Computed values

Formula & Symmetry & System & Functional & Remark & Result \\
\hline
monoclinic Bi$_2$BaO$_4$ & C2/m, no. 12 & F substituting for O (F$_{O}$), Wyckoff 4i, x = 0.34, y = 0, z = 0.58, growth conditions giving the defect its lowest formation energy & r2SCAN+rVV10 with HSE06 band edges & - & ΔE$_f$(q = +1) with the Fermi energy at the VBM -1.90 eV; ΔE$_f$(q = 0) with the Fermi energy at the VBM 1.54 eV; ΔE$_f$(q = -1) with the Fermi energy at the VBM 4.62 eV \\
monoclinic TaZr$_2$S$_6$ & C2/m, no. 12 & interstitial S (S$_{i}$) diffusion, path: the easiest that leads in all three directions & r2SCAN+rVV10 on a learned potential's paths & - & migration barrier E$_m$ for 3D percolation 2.20 eV \\
zinc-blende aluminium arsenide & F$\bar{4}$3m, no. 216 & Te–Te defect pair (Te$_{As}$–Te$_{As}$) & hybrid DFT (HSE06) & shallow levels aren't counted & highest thermodynamically stable charge state 2 e \\
trigonal Bi$_2$Mg$_2$Sr & P$\bar{3}$m1, no. 164 & Bi interstitial (Bi$_{i}$) & hybrid DFT (HSE06) & further charges may be stable & trap level E$_t$ − E$_v$ (3+/2+) 0.22 eV; trap depth E$_c$ − E$_t$ (3+/2+) 0.91 eV; trap level E$_t$ − E$_v$ (2+/+) 0.34 eV; trap depth E$_c$ − E$_t$ (2+/+) 0.78 eV; trap level E$_t$ − E$_v$ (+/−) 0.74 eV; trap depth E$_c$ − E$_t$ (+/−) 0.39 eV \\